hybrid DFT (HSE06) gives Se substituting for O (site 1 of 3) in LaB3O6 in C2/c (1 in 36) a cell length a of 10.28 angstrom, a b of 8.195 angstrom, a length of lattice vector c of 6.779 angstrom, a mean distance between the dopant and its 2 nearest neighbours of 2.012 angstrom and a per-atom volume change ΔV/V0 of 4.403 %.
hybrid DFT (HSE06) gives palladium at the copper position (PdCu) in CuPN₂ in #122 (sublattice concentration 1/16) a cell length a of 4.508 angstrom, a length of lattice vector c of 7.619 angstrom, a mean distance between the dopant and its 4 nearest neighbours of 2.198 angstrom and a per-atom volume change ΔV/V0 of 0.762 %.
DFT (r2SCAN) predicts that arsenic at the tellurium position (AsTe) (next to 1 Cd and 3 Hg) in Cd₂HgZnTe₄ in #160 (sublattice concentration 1/16) has a cell length a of 4.522 angstrom, a length of lattice vector c of 44.77 angstrom, a mean distance between the dopant and its 4 nearest neighbours of 2.583 angstrom and a per-atom volume change ΔV/V0 of -1.679 %.
DFT (r2SCAN) predicts that O substituting for N in MgTi4InN2 in P-6m2 (1 in 8) has a cell length a of 3.061 angstrom, a length of lattice vector c of 14.25 angstrom, a mean distance between the dopant and its 6 nearest neighbours of 2.119 angstrom and a per-atom volume change ΔV/V0 of -0.370 %.